First-principles data

Q: What does r²SCAN give for hcp HMo?
A: The E_form is 0.01 eV/atom.

Q: What does vdW-DF3-opt2 give for AgBiCl2S in Cmcm?
A: The E_form is -0.74 eV/atom.

Task: estimate the r²SCAN result for K2LiFe3Se4 in Cm.
Answer: E_form -0.87 eV/atom

Q: What does r2SCAN+rVV10 give for BaK2Pt2Te4 in Immm?
A: The E_form is -0.96 eV/atom.

Task: estimate the r²SCAN result for Gd2S3 in Pnma.
Answer: E_form -2.35 eV/atom

Q: What does r²SCAN give for IrNdP in I4_1md?
A: The E_form is -1.30 eV/atom.

Q: What does r²SCAN give for LuCuTe2 in P21/m?
A: The E_form is -0.96 eV/atom.

Q: What does GGA-PBE give for LiMnCrF6 in R3?
A: The E_form is -2.62 eV/atom.

Q: What does r²SCAN give for α-BW in I4_1/amd?
A: The E_form is -0.38 eV/atom.
Measurements on it find a formation enthalpy of -17 kcal/mol (298 K).

Task: estimate the r²SCAN result for Fe17Lu2 in R-3m.
Answer: E_form -0.01 eV/atom

Task: estimate the r²SCAN result for Al2EuPt in Cmcm.
Answer: E_form -0.93 eV/atom

Task: estimate the optB86b-vdW result for CsSnAs in P63mc.
Answer: E_form -0.45 eV/atom

Q: What does r2SCAN+rVV10 give for Li3Ba2Sb4 in Ibam?
A: The E_form is -0.89 eV/atom.

Task: estimate the r2SCAN+rVV10 result for CuKLi2S2 in I4mm.
Answer: E_form -1.13 eV/atom

Q: What does HSE give for CsAgMnO3 in P21/m?
A: The E_form is -1.25 eV/atom.

Q: What does r2SCAN+rVV10 give for AuAs in P212121?
A: The E_form is 0.15 eV/atom.

Task: estimate the r²SCAN result for BaMo3Te3 in P6_3/m.
Answer: E_form -0.73 eV/atom

Q: What does GGA-PBE give for BaCa6Cu in Cmcm?
A: The E_form is -0.01 eV/atom.

Q: What does GGA-PBE give for CaCeS2 in R-3m?
A: The E_form is -2.04 eV/atom.

Task: estimate the r²SCAN result for CGaTaTi in R3m.
Answer: E_form -0.70 eV/atom

Task: estimate the r2SCAN+rVV10 result for Cs5Lu3Cr2S10 in C2/m.
Answer: E_form -1.72 eV/atom

Task: estimate the GGA-PBE result for SmZn5 in P6/mmm.
Answer: E_form -0.30 eV/atom

Task: estimate the r2SCAN+rVV10 result for CrS4Zn3 in I222.
Answer: E_form -0.85 eV/atom

Task: estimate the GGA-PBE result for Sr2SiSe4 in P21.
Answer: E_form -1.39 eV/atom

Task: estimate the r2SCAN+rVV10 result for Mo3S4 in R-3.
Answer: E_form -0.78 eV/atom

Task: estimate the r2SCAN+rVV10 result for Br3OP in Pnma.
Answer: E_form -0.85 eV/atom
In experiments on it, the formation enthalpy is -105.8 kcal/mol.

Q: What does r²SCAN give for MgNi4Pu in F-43m?
A: The E_form is -0.26 eV/atom.

Q: What does r2SCAN+U give for Cl6Na2NiV in R3?
A: The E_form is -1.58 eV/atom.

Task: estimate the GGA-PBE result for LaLiSnTe in P4/nmm.
Answer: E_form -1.00 eV/atom

Q: What does r²SCAN give for AlMnOs2 in Fm-3m?
A: The E_form is -0.33 eV/atom.

Q: What does r²SCAN give for LuNi4Si in Cmmm?
A: The E_form is -0.60 eV/atom.

Task: estimate the GGA-PBE result for Zr2Al4C5 in R-3m.
Answer: E_form -0.37 eV/atom